DFT results

Compound, Symmetry, Case, Method, Electron affinity χ [eV]
PbSe, -, "(001) film, about 9 Å thick", MS2, 3.66
Pb3Se2Te, C2/m, "(010) surface, 20.2 Å film", WC, 4.33
(010)-oriented ordered ZnS0.5Se0.5 surface, #26, t_film = 13.7 Å, DFT (PBE), 4.03
(110)-oriented thortveitite-type magnesium pyroarsenate surface, -, t_film = 15.5 Å, hybrid DFT (HSE06), 3.99
(100)-oriented BaClBr surface, #129, t_film = 9.9 Å, PBE0@PBE, 1.43
lead(II) iodide, #186, "2D sheet, 1L", PBEsol+D3(BJ), 3.87
(11-20)-oriented AgSbSeTe surface, #156, t_film = 6.4 Å, HSE06@PBE, 4.32
Hf3ZrSe8, P2/m, "sheet, 1 layer", rev-vdW-DF2, 5.26